When PdPtGe in P4/nmm, #129 (on the lattice of PdNiGe) is calculated with DFT-HSE06, the DOS within ~0.2 eV of EF is 0.119 states/eV per atom.